Computed values

At the r²SCAN level, Ba₂Bi₂O₅ (P2₁/c) shows a low-frequency dielectric constant of 36.4.
At the PET-OMAD-S (machine-learned potential) level, GaSc₃InN₅ (Imm2) shows a volume of 11.1 Å³/atom.
At the rVV10 level, GeBi₂S₂Te₂ (R3m) shows a polycrystalline shear modulus in the Voigt-Reuss-Hill approximation of 21.10 GPa, a polycrystalline Young's modulus (Hill) of 53.00 GPa, an elastic stiffness constant C11 of 81.21 GPa, an elastic stiffness constant C12 of 24.66 GPa, an elastic stiffness constant C13 of 23.90 GPa and an elastic stiffness constant C33 of 39.17 GPa.
At the LC-ωPBE level, AsTeCl (P6₃mc) shows a calculated band gap of 5.63 eV.